crystal  symmetry  system  functional  remark  result
carbon (C)  R-3m  P = 4 GPa  rev-vdW-DF2  -  elastic modulus C11 1091 GPa; elastic modulus C12 242.0 GPa; elastic modulus C13 -4.29 GPa; elastic modulus C33 82.67 GPa
NbW3  Pm-3m  constrained to the NbIr3 lattice  DFT-PBEsol  doubtful  elastic modulus C11 35.74 GPa
RuCu2Al  Fm-3m  -  PET-OMAD-S (machine-learned potential)  -  elastic modulus C11 170.8 GPa; elastic modulus C12 187.8 GPa; elastic modulus C44 115.4 GPa
RuRhAgCu  F-43m  -  MACE-MPA-0 (machine-learned potential)  doubtful: the cell is unstable against strain in DFT  elastic modulus C11 142.3 GPa; elastic modulus C12 159.2 GPa; elastic modulus C44 84.92 GPa
δ-TiH2  Fm-3m  -  DFT-r2SCAN  doubtful: the cell is unstable against strain in DFT  elastic modulus C11 104.2 GPa; elastic modulus C12 171.2 GPa; elastic modulus C44 -38.25 GPa